Simulation summary

According to PBEsol, MoNb in No. 11 has a volume of 16.3 A^3/atom.

According to r2SCAN, beta-Sn in I41/amd has a ρλ perpendicular to the c-axis of 8.259 10⁻¹⁶ Ω m² and a ρλ along the c-axis of 9.696 10⁻¹⁶ Ω m².

According to PW91, CuIr3 in No. 221 has a heat of formation of 0.22 eV per atom.

At the optB86b-vdW level, AlInN2 in No. 160 shows an average electron effective mass of 0.14 m_0.

Measurements on unstrained W (Im-3m) find a resistivity of 5.5 μΩ cm (293 K) and an electron–phonon coupling constant of 0.26 (femtosecond pump-probe reflectivity). Measurements on unstrained W (bcc, Im-3m) find a resistivity of 5.65 μΩ cm (300 K). According to PBEsol, wolfram in No. 229 ((111) plane strained biaxially by -1%) has a phonon-induced electrical resistivity parallel to the basal plane at 300 K of 4.921 μΩ·cm, a phonon-limited resistivity along the c axis at 300 K of 5.028 μΩ·cm, an electron-phonon coupling parameter of 0.298 and an electron mean free path λ (300 K) of 17.48 nm.

According to PET-OMat-S (machine-learned potential), As2Ga2InP in No. 119 has a volume of 24.6 A^3/atom.

At the r2SCAN level, CuIrTiW in No. 99 shows a volume of 14.5 A^3/atom.

At the PBEsol level, InGa2P2As in P3m1 shows a C13 of 37.41 GPa, a C33 of 146.6 GPa, a C44 of 36.50 GPa, a Poisson's ratio νH in the Hill approximation of 0.261, a Vickers hardness (empirical model) of 6.195 GPa and a longitudinal wave speed cL in a polycrystal of 5.155 km/s.